Calculated properties

C4H6N2S2Ge in Pmmn was studied in SevenNet-0+D3(BJ) (machine-learned potential), where its average volume per atom equals 12 Å^3/atom.

RuIn3 in P42/mnm ((110) biaxial strain, ε = +1%) was studied in CAM-B3LYP, where its calculated lowest direct bandgap equals 3.324 eV.

Within HSE06 hybrid DFT, CaAg2SnSe4 in I-42m is found to have an average volume per atom of 30 Å^3/atom.

Within r2SCAN+rVV10, Ti2NbCo8Al in Fmmm (under biaxial strain of +2% in the (001) plane, other dimensions fixed) is found to have a N(E) within ~0.4 eV of EF of 0.930 states/eV per atom.

Within r2SCAN+rVV10, InNbP2O8 in C2/m (at p = 3 GPa) is found to have a calculated electronic band gap of 0.7 eV.

Within vdW-DF-cx, skippenite (Bi2Se2Te) in R-3m (+4.5% biaxial strain in the (11-20) plane, other dimensions held) is found to have a harmonic average of the effective mass of holes over crystal directions of 0.658 m_e.

Within PBEsol+SOC, Mg2ZrCrN4 in P2/m is found to have a calculated electronic band gap of 0.0 eV.

Ge5Si5C4 in R3m (at 8 GPa) was studied in DFT (PBEsol), where its N(E) within ~0.4 eV of EF equals 0.234 states/eV per atom.

Within r2SCAN+rVV10, Ru2RhAl3 in P4/mmm (remark: doubtful: it includes the strain energy of another functional's geometry) is found to have an enthalpy of formation of -0.9 eV per atom.

GeCl2F2 in Fdd2 was studied in r2SCAN+D3(BJ), where its theoretical density equals 2.594 g/cm³, its average nearest-neighbour interatomic distance equals 1.865 Å, its cell length b equals 14.60 Å, its lattice parameter c equals 6.221 Å and its mean Ge-site bond distance (CN = 2) equals 1.718 Å.

Sr2MnTaO6 in Fm-3m was studied in SevenNet-l3i5 (machine-learned potential), where its average volume per atom equals 13 Å^3/atom.

Within PET-OMAD-S (machine-learned potential), Hf3Pd5 in P4/mmm is found to have a lowest optical phonon frequency at Γ (imaginary shown as negative) of 53.88 cm⁻¹.

GaIn4AsSb4 in Cm was studied in DFT (PBEsol), where its enthalpy of formation equals -0.1 eV per atom.

Within HSE06 hybrid DFT, CSe2 in P-3m1 is found to have a N(E) within ~0.4 eV of EF of 0.465 states/eV per atom.

FePtCu2 in I-4m2 was studied in MACE-MPA-0 (machine-learned potential), where its bulk modulus K equals 178 GPa.

Within r2SCAN meta-GGA, Tl3GaAlSb5 in Imm2 (under biaxial strain of +1.6% in the (010) plane, other dimensions fixed) is found to have an average nearest-neighbour interatomic distance of 2.798 Å, a shortest Ga–neighbor distance in the first coordination shell of 2.728 Å and a distance from gallium to the furthest atom in its first coordination sphere of 2.743 Å.